Au2CuSbS4 in I-42m, on the lattice of Ag2CuSbS4; HSE12; calculated band gap: 0.00 eV
C4Cl3CoO4Ge in R3; rev-vdW-DF2; calculated band gap: 2.93 eV